Relaxed structures from a DFT study of interstitial H near the interface of orthorhombic HfO2(100) on amorphous SiO2

They can include metastable forms and reference structures, such as a clean host or a free molecule. Learned potentials proposed many of the starting structures, and made any amorphous part.

A periodic cell (HHf50O174Si37, charge -1), relaxed in HSE06:
262
Lattice="11.2608 0 0 0.0512 11.2991 0 0 0 25.829" pbc="T T T"
O 9.646 7.975 0.023
O 11.17 10.216 0.041
O 6.72 1.067 0.129
O 2.882 6.01 0.168
O 4.942 7.633 0.227
O 9.277 1.891 0.262
O 0.343 6.769 0.334
O 7.239 8.847 0.269
O 4.886 4.155 0.403
O 2.449 10.92 0.393
Hf 9.074 4.112 0.942
Hf 2.396 1.835 0.954
Hf 1.094 4.961 0.969
Hf 3.548 9.3 1.112
Hf 11.249 8.574 1.206
Hf 5.879 2.79 1.338
Hf 4.621 5.864 1.305
Hf 6.806 10.687 1.265
Hf 10.417 0.608 1.434
Hf 8.193 7.38 1.411
O 8.755 10.707 1.748
O 4.221 1.61 1.786
O 10.862 3.691 1.835
O 6.556 6.192 1.877
O 1.851 8.43 1.899
O 0.938 1.088 2.449
O 7.661 3.322 2.4
O 2.006 3.388 2.423
O 5.312 10.052 2.405
O 3.188 5.561 2.65
O 8.853 5.587 2.566
O 4.146 7.873 2.649
O 9.882 7.903 2.563
O 6.457 1.015 2.708
O 10.986 10.192 2.674
O 0.71 6.115 2.94
O 5.281 4.018 3.002
O 7.475 8.639 2.985
O 3.015 10.68 3.018
O 9.757 1.623 3.098
Hf 4.594 0.511 3.608
Hf 0.251 2.835 3.61
Hf 7.029 5.094 3.64
Hf 2.41 7.294 3.62
Hf 9.234 9.655 3.723
Hf 7.913 1.802 4.016
Hf 3.412 4.054 4.01
Hf 10.258 6.273 4.02
Hf 5.63 8.553 3.972
Hf 1.257 10.831 3.984
O 3.481 1.964 4.454
O 10.288 4.217 4.507
O 5.796 6.495 4.47
O 1.243 8.749 4.5
O 8.056 11.053 4.521
O 0.5 1.281 5.014
O 7.261 3.549 5.033
O 5.035 10.313 5.017
O 2.734 5.798 5.103
O 9.52 8.071 5.051
O 1.658 3.535 5.188
O 8.427 5.8 5.193
O 3.919 8.047 5.24
O 10.67 10.332 5.247
O 6.141 1.288 5.289
O 9.117 2.013 5.739
O 4.645 4.244 5.702
O 0.169 6.511 5.712
O 6.912 8.787 5.675
O 2.446 11.042 5.713
Hf 2.276 1.795 6.267
Hf 9.052 4.064 6.283
Hf 4.537 6.319 6.27
Hf 0.066 8.595 6.269
Hf 6.804 10.848 6.278
Hf 10.306 0.619 6.613
Hf 1.347 5.107 6.646
Hf 8.076 7.391 6.594
Hf 3.615 9.634 6.619
Hf 5.81 2.856 6.652
O 10.883 3.958 7.143
O 6.383 6.2 7.094
O 1.903 8.502 7.126
O 4.094 1.721 7.174
O 8.628 10.764 7.152
O 0.818 1.132 7.586
O 9.858 7.917 7.628
O 5.375 10.191 7.639
O 7.585 3.418 7.684
O 3.129 5.636 7.666
O 8.73 5.658 7.808
O 4.246 7.931 7.837
O 10.994 10.169 7.806
O 6.471 1.14 7.924
O 1.979 3.368 7.864
O 0.754 6.222 8.329
O 7.486 8.511 8.318
O 9.713 1.724 8.382
O 5.214 3.93 8.399
O 3.047 10.767 8.367
Hf 0.174 2.857 8.911
Hf 6.894 5.192 8.885
Hf 2.488 7.375 8.879
Hf 9.188 9.672 8.857
Hf 4.688 0.646 8.957
Hf 10.172 6.361 9.185
Hf 1.214 10.785 9.188
Hf 7.881 1.901 9.313
Hf 3.39 4.005 9.341
Hf 5.658 8.656 9.278
O 1.201 8.71 9.649
O 5.65 6.564 9.667
O 10.213 4.301 9.779
O 8.226 11.195 9.916
O 3.471 1.953 9.98
O 0.571 1.219 10.108
O 2.716 5.79 10.235
O 9.553 8.102 10.213
O 5.111 10.42 10.225
O 10.648 10.295 10.331
O 7.239 3.691 10.36
O 8.345 5.946 10.362
O 1.514 3.529 10.485
O 3.851 8.165 10.515
O 6.13 1.432 10.557
O 6.951 8.901 10.928
O 4.611 4.281 11.036
O 11.271 6.472 11.014
O 9.067 2.174 11.079
O 2.207 10.831 11.117
Hf 8.962 4.256 11.44
Hf 4.407 6.383 11.432
Hf 0.123 8.579 11.422
Hf 9.912 0.372 11.625
Hf 2.081 1.646 11.571
Hf 6.685 10.908 11.62
Hf 8.188 7.529 11.819
Hf 1.209 5.113 11.92
Hf 5.876 3.033 12.078
O 6.34 6.334 12.135
O 1.807 8.256 12.307
Hf 3.304 9.531 12.302
O 10.731 3.942 12.509
O 8.415 10.965 12.529
O 0.22 1.444 12.591
O 2.959 5.848 12.799
O 3.476 0.935 12.904
O 8.744 5.788 12.939
O 9.864 8.127 12.87
O 10.943 10.263 12.891
O 2.113 3.297 12.956
O 6.098 1.233 13.059
O 5.184 10.329 13.055
O 7.444 3.8 13.173
O 4.593 7.71 13.158
Si 10.781 2.622 13.451
Si 6.072 7.198 13.547
O 7.267 8.232 13.52
H 9.39 2.157 13.648
O 4.638 3.396 13.596
Si 4.799 0.497 13.731
O 0.769 5.813 13.786
Si 10.309 9.242 13.982
Si 7.794 5.14 14.101
Si 3.154 3.472 14.218
O 2.73 9.833 14.205
Si 2.253 6.084 14.309
O 6.471 5.987 14.598
O 0.312 8.719 14.826
O 0.176 2.76 14.894
O 2.899 4.825 15.083
O 9.179 9.584 15.093
O 2.515 7.39 15.202
Si 1.887 8.887 15.181
O 4.803 0.678 15.358
O 2.89 2.329 15.36
O 8.703 4.975 15.432
O 0.457 0.318 16.003
Si 11.227 1.838 16.191
Si 4.113 1.851 16.279
O 9.513 7.341 16.422
O 9.626 1.733 16.482
O 5.077 3.154 16.494
Si 9.201 8.929 16.583
Si 9.409 5.752 16.678
O 1.8 9.481 16.713
O 10.8 4.995 17.029
Si 0.585 10.455 17.143
O 7.515 3.059 17.272
O 0.674 2.648 17.394
O 7.772 9.127 17.378
O 10.419 9.679 17.367
Si 6.054 3.559 17.705
O 3.672 1.427 17.799
Si 8.76 2.186 17.761
Si 11.094 3.821 18.119
O 6.101 5.13 18.128
O 8.626 5.561 18.065
O 8.193 0.896 18.54
O 0.879 11.28 18.51
O 9.742 3.097 18.68
Si 7.071 8.903 18.844
O 5.581 2.717 19.002
Si 7.338 5.8 18.967
O 5.459 9.045 19.144
Si 4.24 1.858 19.268
O 7.305 7.373 19.254
O 0.673 4.358 19.357
O 1.318 6.904 19.695
O 7.779 9.954 19.849
Si 8.447 0.095 19.911
Si 0.337 10.92 19.982
O 4.649 0.536 20.079
O 0.551 9.343 20.087
O 10.052 11.219 20.159
O 3.309 2.688 20.329
O 7.48 5.083 20.402
Si 1.186 5.447 20.385
O 3.096 8.75 20.408
Si 1.573 8.233 20.579
Si 4.704 8.799 20.577
O 2.649 5.102 20.935
O 1.026 0.455 21.128
O 7.923 0.978 21.135
O 5.1 4.357 21.185
O 5.193 7.451 21.33
Si 3.59 3.899 21.401
Si 4.685 0.201 21.664
Si 6.596 4.644 21.674
O 0.199 5.537 21.666
O 5.106 9.94 21.658
O 1.104 7.941 22.105
O 7.249 3.302 22.262
O 3.279 0.432 22.364
Si 7.235 1.703 22.367
O 5.736 1.121 22.471
Si 1.71 0.664 22.556
O 6.5 5.795 22.81
Si 0.469 6.63 22.835
Si 5.46 7.037 22.875
O 3.394 3.645 22.996
O 1.406 2.138 23.146
O 4.086 6.696 23.631
O 8.073 1.393 23.724
O 10.366 6.777 23.677
O 6.161 8.235 23.732
O 1.248 10.883 23.658
O 1.624 6.213 23.861
Si 2.53 2.849 24.12
Si 2.834 6.957 24.66
O 3.324 1.739 24.956
Si 7.908 1.908 25.227
O 2.663 8.481 25.158
Si 5.862 8.676 25.24
Si 1.15 11.062 25.243
Si 10.151 6.434 25.264
O 1.884 3.576 25.476
O 10.641 4.79 25.508
O 7.424 3.407 25.589
O 5.192 10.096 25.631
O 0.588 1.228 25.756
O 8.604 5.887 25.801

A periodic cell (HHf50O174Si37, net moment 1 μB), relaxed in HSE06:
262
Lattice="11.2608 0 0 0.0512 11.2991 0 0 0 25.829" pbc="T T T"
O 9.636 7.971 0.02
O 11.164 10.217 0.043
O 6.714 1.062 0.13
O 2.869 6.009 0.173
O 4.932 7.636 0.226
O 9.271 1.882 0.266
O 0.327 6.757 0.337
O 7.23 8.84 0.271
O 4.878 4.146 0.412
O 2.444 10.917 0.397
Hf 2.397 1.83 0.945
Hf 9.068 4.102 0.934
Hf 1.083 4.946 0.945
Hf 3.542 9.29 1.099
Hf 11.243 8.569 1.197
Hf 5.879 2.78 1.336
Hf 4.615 5.864 1.291
Hf 6.801 10.681 1.259
Hf 10.415 0.601 1.431
Hf 8.188 7.373 1.406
O 4.219 1.6 1.79
O 10.856 3.685 1.836
O 8.751 10.698 1.754
O 6.548 6.185 1.879
O 1.843 8.425 1.903
O 7.662 3.314 2.402
O 2.005 3.386 2.42
O 5.31 10.05 2.407
O 0.933 1.085 2.457
O 8.848 5.58 2.566
O 4.141 7.873 2.647
O 9.879 7.897 2.56
O 6.46 1.008 2.711
O 3.206 5.56 2.658
O 10.985 10.184 2.677
O 0.713 6.106 2.946
O 5.285 3.99 3.017
O 7.472 8.629 2.991
O 3.01 10.675 3.032
O 9.757 1.614 3.106
Hf 4.59 0.505 3.6
Hf 0.25 2.828 3.601
Hf 7.023 5.084 3.63
Hf 2.404 7.287 3.607
Hf 9.229 9.649 3.713
Hf 7.914 1.793 4.01
Hf 3.411 4.045 3.999
Hf 10.255 6.266 4.008
Hf 5.625 8.548 3.962
Hf 1.252 10.825 3.982
O 3.471 1.952 4.462
O 10.285 4.208 4.512
O 5.794 6.488 4.474
O 1.242 8.743 4.506
O 8.056 11.045 4.532
O 0.496 1.278 5.032
O 7.263 3.541 5.039
O 9.52 8.064 5.048
O 5.032 10.306 5.019
O 2.731 5.792 5.104
O 1.653 3.53 5.186
O 8.423 5.793 5.191
O 3.917 8.039 5.241
O 6.138 1.281 5.291
O 10.662 10.327 5.255
O 4.642 4.236 5.705
O 0.158 6.502 5.716
O 6.91 8.781 5.68
O 2.433 11.034 5.728
O 9.114 2.002 5.753
Hf 2.269 1.79 6.258
Hf 9.053 4.056 6.268
Hf 4.539 6.308 6.254
Hf 0.064 8.586 6.26
Hf 6.803 10.838 6.267
Hf 10.309 0.609 6.615
Hf 5.815 2.853 6.635
Hf 1.349 5.103 6.631
Hf 8.076 7.381 6.576
Hf 3.611 9.623 6.604
O 6.381 6.193 7.096
O 1.9 8.489 7.127
O 4.093 1.714 7.17
O 10.879 3.95 7.154
O 8.622 10.766 7.174
O 0.82 1.128 7.621
O 9.85 7.915 7.629
O 5.368 10.186 7.64
O 7.586 3.409 7.687
O 3.129 5.63 7.666
O 8.728 5.648 7.804
O 4.247 7.925 7.839
O 10.995 10.162 7.814
O 6.473 1.131 7.925
O 1.978 3.366 7.856
O 0.754 6.216 8.329
O 7.482 8.506 8.318
O 9.709 1.712 8.41
O 5.218 3.924 8.397
O 3.044 10.751 8.377
Hf 4.67 0.647 8.921
Hf 0.174 2.863 8.901
Hf 6.895 5.183 8.873
Hf 2.484 7.371 8.867
Hf 9.182 9.661 8.851
Hf 10.169 6.343 9.166
Hf 1.214 10.782 9.19
Hf 7.869 1.905 9.298
Hf 3.39 4.015 9.314
Hf 5.657 8.642 9.255
O 5.662 6.569 9.667
O 1.213 8.716 9.656
O 10.208 4.285 9.787
O 3.449 1.948 9.945
O 8.237 11.193 9.977
O 0.496 1.208 10.164
O 2.719 5.787 10.231
O 9.549 8.084 10.204
O 5.113 10.415 10.223
O 10.653 10.276 10.329
O 7.239 3.68 10.362
O 8.343 5.93 10.359
O 6.099 1.426 10.531
O 1.516 3.52 10.477
O 3.851 8.163 10.518
O 6.996 8.944 10.918
O 4.609 4.276 11.029
O 11.278 6.471 11.002
O 9.035 2.167 11.113
O 2.217 10.863 11.135
Hf 4.412 6.379 11.426
Hf 0.102 8.545 11.405
Hf 10.07 0.478 11.54
Hf 8.959 4.258 11.456
Hf 6.639 10.921 11.534
Hf 2.128 1.676 11.571
Hf 8.186 7.507 11.799
Hf 1.224 5.112 11.915
Hf 5.88 3.047 12.079
O 6.344 6.351 12.13
O 1.775 8.296 12.321
Hf 3.311 9.52 12.289
O 10.745 3.943 12.505
O 0.276 1.471 12.625
O 8.437 11.193 12.683
O 2.958 5.882 12.788
O 3.569 1.031 12.865
O 2.15 3.328 12.949
O 8.75 5.793 12.941
O 9.857 8.112 12.867
O 10.725 10.322 12.887
O 6.186 1.225 13.034
O 5.192 10.357 13.015
O 4.599 7.735 13.144
O 7.445 3.82 13.173
Si 10.808 2.65 13.483
Si 6.078 7.228 13.539
O 7.271 8.267 13.482
O 4.678 3.432 13.607
Si 4.856 0.525 13.715
H 9.422 2.176 13.664
O 0.771 5.819 13.774
Si 10.256 9.228 13.998
Si 7.798 5.155 14.113
Si 3.185 3.497 14.222
O 2.747 9.871 14.182
Si 2.251 6.105 14.302
O 6.485 6.026 14.593
O 0.322 8.79 14.768
O 0.208 2.785 14.917
O 2.916 4.854 15.074
O 9.135 9.543 15.111
O 2.505 7.425 15.173
Si 1.895 8.927 15.159
O 4.846 0.707 15.334
O 2.922 2.343 15.346
O 8.703 4.985 15.44
O 0.457 0.328 15.998
Si 11.235 1.848 16.206
Si 4.142 1.865 16.274
O 9.544 7.331 16.435
O 9.632 1.752 16.477
O 5.092 3.175 16.495
Si 9.197 8.909 16.613
Si 9.417 5.744 16.699
O 1.799 9.496 16.692
O 10.801 4.974 17.037
Si 0.586 10.465 17.14
O 7.525 3.071 17.273
O 0.686 2.64 17.415
O 7.774 9.098 17.405
O 10.423 9.682 17.355
Si 6.066 3.569 17.716
O 3.695 1.422 17.783
Si 8.761 2.187 17.762
Si 11.097 3.809 18.14
O 6.111 5.136 18.148
O 8.631 5.569 18.083
O 8.189 0.89 18.523
O 0.884 11.278 18.509
O 9.744 3.085 18.693
Si 7.066 8.893 18.874
O 5.591 2.711 19
Si 7.347 5.8 18.996
O 5.452 9.024 19.149
Si 4.249 1.853 19.263
O 7.317 7.369 19.301
O 0.677 4.346 19.371
O 1.309 6.895 19.697
Si 8.441 0.102 19.905
O 7.762 9.966 19.861
Si 0.331 10.912 19.978
O 4.65 0.529 20.074
O 0.537 9.334 20.076
O 10.047 11.218 20.14
O 3.312 2.687 20.315
O 7.492 5.066 20.421
Si 1.187 5.442 20.394
O 3.081 8.746 20.405
Si 1.559 8.228 20.577
Si 4.688 8.786 20.579
O 2.652 5.101 20.94
O 1.02 0.441 21.128
O 7.931 1.002 21.123
O 5.105 4.349 21.181
O 5.172 7.438 21.334
Si 3.593 3.894 21.393
Si 4.683 0.191 21.659
Si 6.595 4.635 21.688
O 0.196 5.528 21.672
O 5.092 9.929 21.657
O 1.091 7.939 22.105
O 7.238 3.297 22.292
O 3.279 0.434 22.36
Si 7.235 1.697 22.367
O 5.742 1.101 22.467
Si 1.708 0.655 22.552
O 6.489 5.79 22.82
Si 0.457 6.628 22.833
Si 5.449 7.029 22.876
O 3.397 3.633 22.988
O 1.403 2.127 23.147
O 4.076 6.691 23.641
O 8.073 1.375 23.725
O 10.353 6.773 23.675
O 6.151 8.231 23.729
O 1.25 10.876 23.659
O 1.608 6.212 23.868
Si 2.531 2.839 24.109
Si 2.821 6.953 24.659
O 3.326 1.736 24.956
Si 7.905 1.898 25.222
O 2.648 8.476 25.164
Si 5.856 8.674 25.234
Si 1.147 11.059 25.241
Si 10.139 6.428 25.258
O 1.882 3.569 25.467
O 10.631 4.779 25.5
O 7.42 3.397 25.59
O 5.187 10.094 25.631
O 0.586 1.224 25.76
O 8.596 5.88 25.803
